Calculations on CInZr2 MAX phase with PBE yield a calculated energy gap of 0.00 eV.
Calculations on Cd5S2Se2Te (I-4m2) with PBEsol yield a lattice parameter along the a axis of 4.302 Å and a unit cell dimension c of 30.03 Å.
Calculations on a V(Se)× center in AlSSeTl (R3m) (pure-element reservoirs, 28-atom supercell) with PBEsol yield an energy of formation of 1.83 eV.
Calculations on the (110) surface of Heusler MnNi2Sn (Fm-3m) (8.4 Å film) with PBEsol yield a γ_surf of 1.48 J m-2.